Calculated properties

Hf₂ZnSi [P2₁/m] was studied in PET-MAD-S 1.6 (machine-learned potential) (remark: without LO-TO splitting), where its highest phonon wavenumber at q = 0 (without LO–TO splitting) equals 369 cm⁻¹.
Within SevenNet-l3i5 (machine-learned potential), Ir₂Pd₃ [R3̄m] (remark: without LO-TO splitting) is found to have a highest phonon wavenumber at q = 0 (without LO–TO splitting) of 185 cm⁻¹.